Crystal	System	Theory	Remark	Result
fully passivated Si(100)-2×1 with one OH on each dimer atom along one side of the row and one H on each along the other	band of the rock of CH3 bonded to N (mixed with the rock of CH3 bonded to C; the lower in wavenumber of 2 such; 4 modes per cell) at the reacting site after the step O-H* + Hf(NEtMe)4 → O-Hf(NEtMe)3* + HNEtMe, 1.2 nm² supercell	DFT-PBEsol	the product may have lower forms	intensity-weighted band centre (harmonic) 1094 cm-1
α-cristobalite SiO₂(101) slab bearing 4.9 single silanols (≡Si-OH) per square nanometer of surface	band of the antisymmetric C-H stretch of CH2 bonded to two C (mixed with the antisymmetric C-H stretch of CH3 bonded to C; one mode per cell) at the reacting site after the step O-H* + Si(nPr)(OMe)3 → O-Si(nPr)(OMe)2* + MeOH, 1.6 nm² supercell	r2SCAN+rVV10	such values missed their lab check in r2SCAN+rVV10; the product may have lower forms	wave number (harmonic) 3053 cm-1; band position with Morse anharmonic correction 2925 cm-1; harmonic freq. (deuterated, H → D) 2261 cm-1